Ta3AsS6 (P2_1/m) / rev-vdW-DF2 / E_form: -0.79 eV atom⁻¹